Calculated properties

With DFT-PBEsol, we obtain for tetragonal Ce-Cu-Pb compound CeCu2Pb2 (I4/mmm) a mass per unit volume of 10.25 g/cm3, an average nearest-neighbor distance of 2.772 Å, an a of 4.451 Å, a c of 11.15 Å and an average nearest-neighbor distance at the 5-coordinate Pb site of 2.657 Å.
With DFT-r2SCAN, we obtain for Hf4C3S (Cmmm) a mass per unit volume of 11.95 g/cm3, an average nearest-neighbor distance of 2.323 Å, an a of 6.814 Å, a unit-cell edge length b of 9.542 Å, a c of 3.343 Å and an average nearest-neighbor distance at the 6-coordinate S site of 2.517 Å.
With DFT-PBEsol, we obtain for monoclinic Ga4TeSe5 (C2) a mass per unit volume of 5.974 g/cm3, an average nearest-neighbor distance of 2.533 Å, an a of 11.47 Å, a unit-cell edge length b of 6.542 Å, a c of 7.207 Å and a β (conventional cell) of 124.5 degrees.
Calculations on γ′-Co3Al with DFT-PBEsol (remark: doubtful) yield a mass per unit volume of 7.697 g/cm3, an average nearest-neighbor distance of 2.496 Å and an average nearest-neighbor distance at the 12-coordinate Al site of 2.496 Å.
With DFT-PBEsol, we obtain for tetragonal Al-Fe-Cu compound Al2FeCu2 (I4/mmm) a mass per unit volume of 6.614 g/cm3, an average nearest-neighbor distance of 2.471 Å, an a of 2.899 Å, a c of 14.15 Å and an average nearest-neighbor distance at the 14-coordinate Fe site of 2.630 Å.
Calculations on rhombohedral Ni-Co-Al compound Ni2CoAl4 (R-3m) with DFT-r2SCAN yield a mass per unit volume of 4.686 g/cm3, an average nearest-neighbor distance of 2.352 Å, an a of 3.887 Å, a c of 23.10 Å and an average nearest-neighbor distance at the 8-coordinate Co site of 2.423 Å.
With HSE06+D3, we obtain for tetragonal C6H8FNSe2 (P4_1) a mass per unit volume of 2.318 g/cm3, an average nearest-neighbor distance of 1.195 Å, an a of 6.983 Å, a c of 15.93 Å and an average nearest-neighbor distance at the 2-coordinate Se site of 1.952 Å.
With DFT-PBEsol, we obtain for cubic Pu-Bi-Pb compound Pu4BiPb3 (Pm-3m) (remark: not the ground state) a mass per unit volume of 12.00 g/cm3, an average nearest-neighbor distance of 3.150 Å, an a of 6.299 Å and an average nearest-neighbor distance at the 6-coordinate Pb site of 3.150 Å.
Calculations on tetragonal iron vanadium indium nitride FeV2InN (P4/mmm) with DFT-PBEsol yield a mass per unit volume of 7.834 g/cm3, an average nearest-neighbor distance of 2.124 Å, an a of 3.948 Å, a c of 3.898 Å and an average nearest-neighbor distance at the 2-coordinate V site of 1.974 Å.
Calculations on cubic tantalum boride TaB12 (Fm-3m) with DFT-r2SCAN yield a mass per unit volume of 5.248 g/cm3, an average nearest-neighbor distance of 1.738 Å, an a of 7.326 Å and an average nearest-neighbor distance at the 24-coordinate Ta site of 2.719 Å.
With DFT-HSE06, we obtain for Pb3SrTa2S9 (P-3m1) a mass per unit volume of 5.494 g/cm3, an average nearest-neighbor distance of 2.542 Å, an a of 6.870 Å, a c of 10.05 Å and a mean first-shell distance at the S site of 2.478 Å.
Calculations on tetragonal Pt-Au-Ni compound Pt4AuNi5 (P4/mmm) with DFT-PBEsol yield a mass per unit volume of 16.24 g/cm3, an average nearest-neighbor distance of 2.603 Å, an a of 2.696 Å, a c of 17.88 Å and an average nearest-neighbor distance at the 12-coordinate Au site of 2.683 Å.
Calculations on hexagonal calcium platinum copper boride CaPt3CuB (P6/mmm) with DFT-PBEsol yield a mass per unit volume of 12.65 g/cm3, an average nearest-neighbor distance of 2.402 Å, an a of 5.452 Å, a c of 7.133 Å and an average nearest-neighbor distance at the 2-coordinate Pt site of 2.171 Å.
With DFT-PBEsol, we obtain for cubic Ti-Co-Pt-Al compound TiCoPtAl (F-43m) (+1.2% uniaxial strain parallel to [001]) a mass per unit volume of 10.04 g/cm3, an average nearest-neighbor distance of 2.604 Å, a shortest Ti–X distance (X in the first shell) of 2.604 Å, a longest Ti bond length in the first coordination shell of 2.604 Å and an avg. transverse strain εT of -0.672 %.
With r²SCAN+rVV10, we obtain for SnSe2 (P63/mmc) a mass per unit volume of 6.203 g/cm3, an average nearest-neighbor distance of 2.795 Å, an a of 3.816 Å, a c of 11.75 Å and a shortest distance between tin and a neighbouring atom of 2.795 Å. When SnSe2 (trigonal, P-3m1) is measured, the density is 6.01 g/cm³.
With rev-vdW-DF2, we obtain for monoclinic Sn3ReS6Se2 (Pm) a mass per unit volume of 5.395 g/cm3, an average nearest-neighbor distance of 2.517 Å, an a of 6.520 Å, a unit-cell edge length b of 3.660 Å, a c of 11.51 Å and a β (conventional cell) of 90.52 degrees.
With DFT-PBEsol, we obtain for cubic V-Cu compound VCu3 (Pm-3m) a mass per unit volume of 8.062 g/cm3, an average nearest-neighbor distance of 2.601 Å, an a of 3.678 Å and an average nearest-neighbor distance at the 12-coordinate Cu site of 2.601 Å.
Calculations on α-N (Pa-3) (-3.6% uniaxial strain along [110]) with rev-vdW-DF2 yield a mass per unit volume of 1.125 g/cm3, an average nearest-neighbor distance of 1.111 Å, a shortest N–X distance (X in the first shell) of 1.111 Å, a longest N bond length in the first coordination shell of 1.111 Å and an avg. transverse strain εT of 1.506 %. When unstrained N2 (solid, Pa-3) is measured, the density is 1.026 g/cm³ (solid, low temperature).
Calculations on cubic beryllium mercury sulfide Be3HgS4 (P-43m) with DFT-r2SCAN yield a mass per unit volume of 4.329 g/cm3, an average nearest-neighbor distance of 2.201 Å, an a of 5.149 Å and an average nearest-neighbor distance at the 4-coordinate Be site of 2.164 Å.
Calculations on orthorhombic Nb-Ga compound Nb2Ga3 (Cmcm) with DFT-r2SCAN yield a mass per unit volume of 8.058 g/cm3, an average nearest-neighbor distance of 2.513 Å, an a of 3.407 Å, a unit-cell edge length b of 24.27 Å, a c of 3.938 Å and a mean first-shell distance at the Ga site of 2.373 Å.
Calculations on tetragonal Ta-Zn compound TaZn3 (I4/mmm) with DFT-PBEsol yield a mass per unit volume of 10.68 g/cm3, an average nearest-neighbor distance of 2.681 Å, an a of 3.908 Å, a c of 15.36 Å and an average nearest-neighbor distance at the 12-coordinate Zn site of 2.748 Å.
Calculations on cubic tungsten (Fd-3m) (+2.25% (001) biaxial strain) with DFT-r2SCAN yield a mass per unit volume of 18.22 g/cm3, an average nearest-neighbor distance of 2.717 Å, a shortest W–X distance (X in the first shell) of 2.587 Å, a longest W bond length in the first coordination shell of 3.198 Å and a relative change in the (001) interplanar spacing of -3.507 %. In the lab, unstrained W (Im-3m) shows a density of 19.3 g/cm³ (bulk).
Calculations on tetragonal Ti-Co compound Ti3Co4 (I4/mmm) with DFT-r2SCAN yield a mass per unit volume of 6.793 g/cm3, an a of 2.998 Å and a mean first-shell distance at the Co site of 2.658 Å.
With DFT-r2SCAN, we obtain for tetragonal Ir-Ni compound Ir3Ni2 (I4/mmm) a mass per unit volume of 17.93 g/cm3, an average nearest-neighbor distance of 2.583 Å, an a of 2.686 Å, a c of 17.82 Å and an average nearest-neighbor distance at the 12-coordinate Ni site of 2.619 Å.
With DFT-r2SCAN, we obtain for tetragonal Mo-Ni-Cu compound MoNi2Cu (I4/mmm) a mass per unit volume of 9.642 g/cm3, an average nearest-neighbor distance of 2.543 Å, an a of 3.693 Å, a c of 6.991 Å and an average nearest-neighbor distance at the 12-coordinate Ni site of 2.566 Å.
Calculations on rhombohedral thallium bismuth fluoride TlBiF6 (R-3) with DFT-PBEsol yield a mass per unit volume of 6.597 g/cm3, an average nearest-neighbor distance of 2.137 Å, an a of 7.695 Å, a c of 7.766 Å and an average nearest-neighbor distance at the 6-coordinate Bi site of 2.026 Å.
With DFT-PBEsol, we obtain for tetragonal Fe6SiGe (P4/mmm) ((100)-layered antiferromagnetic order) a mass per unit volume of 8.404 g/cm3 and an average nearest-neighbor distance of 2.398 Å.
With DFT-r2SCAN, we obtain for tetragonal Cr-Ni-Al compound CrNi2Al (P4_2/mmc) a mass per unit volume of 6.737 g/cm3, an average nearest-neighbor distance of 2.485 Å, an a of 5.819 Å and a c of 5.718 Å.
Calculations on tetragonal copper tin antimonide CuSnSb2 (I-42d) with DFT-PBEsol yield a mass per unit volume of 6.088 g/cm3, an average nearest-neighbor distance of 2.588 Å, an a of 6.147 Å, a c of 12.29 Å and an average nearest-neighbor distance at the 4-coordinate Cu site of 2.504 Å.
Calculations on triclinic C14H18Br2At2N2 (P-1) with DFT-r2SCAN yield a mass per unit volume of 2.614 g/cm3, an average nearest-neighbor distance of 1.297 Å and a c of 8.797 Å.
With DFT-r2SCAN, we obtain for tetragonal titanium nickel phosphide TiNi6P (P4/mmm) a mass per unit volume of 8.235 g/cm3, an average nearest-neighbor distance of 2.447 Å, an a of 3.524 Å, a c of 6.999 Å and an average nearest-neighbor distance at the 12-coordinate P site of 2.452 Å.
With DFT-r2SCAN, we obtain for trigonal scandium carbide Sc6C (P-31m) a mass per unit volume of 2.990 g/cm3, an a of 5.758 Å, a c of 5.449 Å and a mean first-shell distance at the Sc site of 2.261 Å.